rutile germanium(IV) oxide, Si atom occupying a Ge lattice site next to a N atom occupying an O lattice site, charge 0, spin 1/2, about C2v symmetry, nucleus: O with 1 Si at 1.80 Å and 2 Ge at 1.89 to 1.93 Å, 2.58 Å from the atom with the most spin, mean of 4 alike by DD-PBE0 on HSE06 geometries => ¹⁷O isotropic hyperfine coupling constant -3.67 MHz, ¹⁷O anisotropic HFCC A$_{aniso}$ (A∥ = A$_{iso}$ + 2A_aniso) -3.12 MHz, ¹⁷O quadrupole coupling constant 7.46 MHz, spin-up minus spin-down electron count in the atom's Voronoi cell 0.015 electrons
zinc-blende SiGe (F-43m), Hg on Si's site, an ordered alloy, charge 0, spin 1, about C3v symmetry, nucleus: Ge with 3 Si at 2.37 Å and 1 Hg at 2.49 Å, 4.23 Å from the atom with the most spin by PBEsol on HSE06 geometries (remark: the ground state is unsure) => spin-up minus spin-down electron count in the atom's Voronoi cell 0.017 electrons
gaseous MnCp(CO)(NCMe)⁻, rearranged, anion of: (acetonitrile)(carbonyl)(cyclopentadienyl)manganese by ωB97M-V//ωB97X-D3(BJ) (remark: a ground state's spin is unsure; spin-contaminated) => spin multiplicity of the ground state 4
monoclinic (P21/c) Hf$_{0.5}$Zr$_{0.5}$O$_2$ where La and Ti occupy 12.5% and 6.25% of the cation sites and compensating vacancies occupy 3.12% of the O sites, zero stress, one Hf$_{13}$Zr$_{13}$La$_4$Ti$_2$O$_{62}$ special quasirandom structure (SQS) by DFT-LDA => average low-frequency dielectric constant at constant strain 21.9, smallest principal value of ε$_r$^S (static) 17.6, intermediate principal static dielectric constant (strain-clamped) 22.5, maximum principal static dielectric constant, strain-clamped 25.8